First-principles data

* Ta (Im-3m, No. 229), nitrogen interstitial (N<sub>i</sub>), 108-atom host supercell: r²SCAN max. elastic dipole eigenvalue P<sub>max</sub> 14.4 eV